Simulation summary

| crystal | theory | surface energy [J/m²] | clearing potential [eV] | mean surface stress [N/m] | distance to a phase boundary [eV] | segregation energy [eV] |
|---|---|---|---|---|---|---|
| As in −4% strained Si(001) in the presence of H (Δμ = −0.2 eV) | LDA | 0.460 | -1.00 | 1.05 | 0.028 | -0.523 |